Ca₃In₃Sn₂(110) surface in #63, 8.7-Å-thick slab / HSE06 / work function: 3.9 eV